formula & case & method & remark & energy difference between the reversed and initial states at fixed dopant positions [meV per formula unit] & P$_{s}$ along c (ΔP/2) [μC cm⁻²] \\
\hline
La,Ta-codoped polar orthorhombic HfO$_{2}$ (Pca2₁) with 6.25% La and 6.25% Ta on the cation sites & stress-free, one quasi-random Hf28La2Ta2O64 cell, uniform polarization reversal with the polar and spacer layers swapping roles & DFT-PBEsol & not checked against measurements & -3.0 & 52.5 \\